Computed values

orthorhombic Ba$_3$WN$_4$ (Pmn2$_1$) by r2SCAN meta-GGA -> principal EFG component V$_{zz}$ at the W site 15.6 ×10²¹ V/m², EFG asymmetry parameter η at the W site 0.36